At the DD-r2SCAN level, Mg on the Al site (Mg_Al) in θ-alumina (space group C2/m) (in its lowest form at each charge) (remark: the supercell may bias an open shell's anisotropy; not checked against measurements) shows a lowest eigenvalue of the elastic dipole tensor in charge state 0 (positive for lattice expansion) of 5.5 eV, a second-largest principal component of the elastic dipole tensor for charge state 0 (positive if the defect expands the lattice) of 9.7 eV and a largest principal value of the elastic dipole tensor in charge state 0 (positive for lattice expansion) of 10.1 eV. At the r²SCAN level, substitutional Mn (Mn_Ge) in germanium (in its lowest form at each charge) shows a lowest eigenvalue of the elastic dipole tensor in charge state -1, with the Fermi level at the VBM (positive for lattice expansion) of -2.3 eV, a P_2 (principal elastic dipole components ordered P_1 ≤ P_2 ≤ P_3, positive = expansive), q = -1, E_F = E_VBM of 3.7 eV and a largest principal elastic dipole component, q = -1, Fermi level referenced to and set at the VBM (positive sign for lattice dilation) of 3.7 eV.